{"compound": "4H-SiC", "space_group": "P63mc", "system": "Cl on C's site next to Ti on Si's site, 4H polytype, charge -1, Cs symmetry", "method": "HSE06 at r²SCAN's lattice", "remark": "the ground state's spin is unsure", "average Cl–Si bond length over 2 bonds to the defect Cl [Å]": 2.236}